Li4Ag2BiSb [P-4m2, tetragonal] / r2SCAN+rVV10 / V/N 18.5 Å³/atom
In2Ga2SiTe4 [P-4] / r2SCAN+rVV10 / V/N 31.2 Å³/atom
SrCa2Al2Ge2 [Immm, orthorhombic] / r²SCAN / V/N 25.9 Å³/atom
TiSn4S6 [Cc, monoclinic] / r2SCAN+rVV10 / V/N 27.0 Å³/atom
Pt3Cu2ZnH2 [P4/mmm, tetragonal] / PBEsol / V/N 10.8 Å³/atom
ZnTi4N5 [I4/m] / r²SCAN / V/N 9.6 Å³/atom
CdIn6As4Se4 [F-43m, cubic] / r2SCAN+rVV10 / V/N 29.1 Å³/atom
Ac2Ge2O7 [P2_1/c, monoclinic] / r²SCAN / V/N 16.3 Å³/atom
ZnIn2As2Br2 [Pmn2_1, orthorhombic] / r²SCAN / V/N 30.7 Å³/atom
TaV2O6(PO4) [P4/n, tetragonal] / r2SCAN+U / V/N 12.1 Å³/atom
InSbTe [P-3m1, trigonal] / r2SCAN+rVV10 / V/N 29.7 Å³/atom
Lu2MgTiO6 [P21/c] / r²SCAN / V/N 10.9 Å³/atom
TaNb2O3 [P4/mmm, tetragonal] / r²SCAN / V/N 12.5 Å³/atom
Ag3SnGe3SiP6 [Cm, monoclinic] / r2SCAN+rVV10 / V/N 19.8 Å³/atom
PbSnS2 [Pmc2_1, orthorhombic] / r2SCAN+rVV10 / V/N 25.2 Å³/atom
Ti3W2O12 [Pbcn] / r²SCAN / V/N 16.4 Å³/atom
Li3ScAt6 [C2/m, monoclinic] / r2SCAN+rVV10 / V/N 34.4 Å³/atom
BaB3C12N3H [P-6, hexagonal] / r²SCAN / V/N 9.9 Å³/atom
Pb2PoTe [Fd-3m, cubic] / r2SCAN+rVV10 / V/N 35.2 Å³/atom
NaGaSb4 [Pnma] / r2SCAN+rVV10 / V/N 30.1 Å³/atom
NaMnTe2 [R-3m, rhombohedral] / r²SCAN / V/N 27.1 Å³/atom
Mg2TiON2 [P-3m1] / r²SCAN / V/N 9.6 Å³/atom
MoN2 [P-6m2, hexagonal] / HSE06 / V/N 9.2 Å³/atom
BeCdAs4 [F222] / r2SCANh / V/N 21.4 Å³/atom
NaCu2VS4 [P-42m, tetragonal] / r²SCAN / V/N 24.7 Å³/atom
YBiZrO5 [R3m, rhombohedral] / r2SCAN+rVV10 / V/N 13.1 Å³/atom
ZnGa2TiN4 [I-42m, tetragonal] / HSE06 / V/N 11.7 Å³/atom
Ac2O2S [P-3m1, trigonal] / r²SCAN / V/N 22.1 Å³/atom
KSrHfWO6 [F-43m, cubic] / r2SCAN+rVV10 / V/N 13.0 Å³/atom
Ba3LaTi4O12 [Im-3m, cubic] / r2SCAN+U / V/N 12.6 Å³/atom
Li3YMg4 [Im-3m, cubic] / r²SCAN / V/N 24.1 Å³/atom
Tl2Pt3Sb2O12 [C2/m] / r2SCAN+rVV10 / V/N 16.2 Å³/atom